Simulation summary

Hf4N3 in I4/mmm, #139, (100) face, film 4.5 angstroms in thickness
functional: MACE-MPA-0 (machine-learned potential)
surface energy γ: 1.6 J/m2

InAlO3 in R3c, #161, (11-20) face, film 10.3 angstroms in thickness
functional: PET-OMat-S (machine-learned potential)
surface energy γ: 1.2 J/m2